First-principles data

HSE06 gives an O vacancy near the interface of monoclinic HfO2 with its (001) face on amorphous SiO2 (2.5 Å into the monoclinic HfO2 from interface 1, total charge 0, reaction: among the atoms of the O vacancy + H2, a step that breaks Hf-H and forms Hf-H and Hf-H) (remark: one path at one site in one model; the start was held apart, and is no minimum; the path dips below its end; the products have a lower arrangement; not checked against measurements) an EFS − EIS of -0.95 eV.
r2SCAN + a Boltzmann size-effect model gives Ca2MgPd2 [Immm] ((110) top surface, current along [1-11], single crystal with fully diffuse surfaces) (remark: not checked against measurements; its bulk resistivity comes from a calculation that missed its lab check) a ρ_film (5 nm, 295 K) of 20.9 uOhm cm, a ρ_film (10 nm, 295 K) of 14.7 uOhm cm and a ρ_film (20 nm, 295 K) of 11.3 uOhm cm.